formula; space group; case; functional; remark; specific surface energy [J/m²]
PdF2-type MgF2(201) surface; -; -; r2SCAN; -; 0.8
TcAlGe; I4mm; (001) surface; r2SCAN; may be polar; 1.8
Sn4GeSbI(012) surface; F222, No. 22; -; r2SCAN; -; 0.3
ZnAl2Te4(114) surface; I-42m, No. 121; -; r2SCAN; -; 0.4
Li3BaYCd2Sb4; P3m1; (01-13) surface; r2SCAN; -; 0.5
Cu2CdSiS4(230) surface; Pmc21, No. 26; -; r2SCAN; perhaps lowered by a distortion; 0.5
MgZr3N4(100) surface; Pm-3m, No. 221; -; PBEsol; -; 1.5
Sr7Bi2F10; I4/mmm; (109) surface; r2SCAN; -; 0.5
WSiC2; P63mc; (0001) surface; r2SCAN; -; 2.5
Cu13Al2SnS16(021) surface; Pmm2, No. 25; -; r2SCAN; -; 0.5
TiMoC2(10-1) surface; P21/c, No. 14; -; r2SCAN; -; 1.3
MnFeSi2; P21; (111) surface; r2SCAN; -; 2.0
BiOF2(110) surface; P-1, No. 2; -; r2SCAN+rVV10; may be polar; 0.3
Zn2GeSiAs4(010) surface; P2221, No. 17; -; r2SCAN; -; 0.8
Zn2Ni3O8(100) surface; P4332, No. 212; spin-unpolarized; r2SCAN+U; -; 1.0
Ca3YO4; Cmmm; (110) surface; r2SCAN; -; 0.9
CaY4ReIr2AlH24(10-17) surface; R3m, No. 160; -; r2SCAN; may be polar; 0.7
GeSi3; Pna21; (110) surface; r2SCAN; -; 1.3
BaSrV2O6(10-10) surface; P63/mmc, No. 194; -; r2SCAN; -; 0.8
Co8Pt; I4/mmm; (110) surface; r2SCAN; -; 2.3
CaIn2S4; Cccm; (011) surface; r2SCAN; -; 0.2
Sc2Hg2O(331) surface; Fd-3m, No. 227; -; PBEsol; -; 1.0
Cd2PCl(101) surface; I-42d, No. 122; -; r2SCAN+rVV10; perhaps lowered by a distortion; 0.5
LiPtGa(10-10) surface; P63/mmc, No. 194; -; r2SCAN; -; 0.8
Ti5Si3(11-22) surface; P63/mcm, No. 193; -; r2SCAN; -; 2.2
Ga3Si6P3N16(100) surface; P1, No. 1; -; r2SCAN; -; 2.2
Zr5N4(310) surface; I4/m, No. 87; -; r2SCAN; -; 1.6
In4GaN5(530) surface; Cmc21, No. 36; -; r2SCAN+rVV10; -; 1.8
Rb3Ge2Br7(110) surface; P21/c, No. 14; -; r2SCAN+rVV10; -; 0.2
CsAu2; Pmma; (110) surface; r2SCAN+rVV10; -; 0.5
InAl4As5(101) surface; P21, No. 4; -; r2SCAN+rVV10; -; 1.0
CdZnP4(010) surface; Cc, No. 9; -; r2SCAN; -; 0.7